Ba3Pd2Ge4 (C2/m, no. 12), (110) face, 15.9 Å thin film; HSE12s; work function φ 3.0 eV
hexagonal cadmium monosulfide; DFT-HSE06; calculated band-gap energy 2.2 eV [experimental value: band gap = 2.42 eV (bulk)]